DFT (r2SCAN) predicts that As incorporated on the Si sublattice paired with a H interstitial defect (As_Si–H_i) in 4H-SiC (4H polytype, charge 0, Cs symmetry, local vibrational mode: the highest of 3) has a change in harmonic wavenumber upon deuteration at the defect's H site of -400.4 1/cm and a harmonic H/D frequency ratio with the defect's H replaced by D of 1.366.